| crystal | system | functional | remark | result |
|---|---|---|---|---|
| AlN in the flat-layer P6_3/mmc-type hexagonal structure (planarity imposed), with Mg on 8.33% and Zr on 8.33% of cation sites | in-plane cell vectors of the wurtzite phase's (0001) plane scaled by +1% biaxial strain, one special quasi-random Al$_{40}$Mg$_4$Zr$_4$N$_{48}$ cell | r2SCAN | not checked against measurements | a-axis lattice parameter 3.210 angstrom; c-axis lattice parameter 4.451 angstrom |
| perovskite cell of 8 SrHfO$_3$ units with co-substitution of 1 Hf by Zn and 2 Sr by La | lowest-energy config. found, stress = 0, SG P1, pseudocubic a ≤ b ≤ c | LDA | not checked against measurements | cell length a 4.020 angstrom; length of lattice vector b 4.030 angstrom; c-axis lattice constant 4.030 angstrom; volume per formula unit 65.27 Å^3; mean metal–anion–metal bridging angle between octahedra 153.6 deg; maximum deviation of the cell angles from 90° 0.7 deg |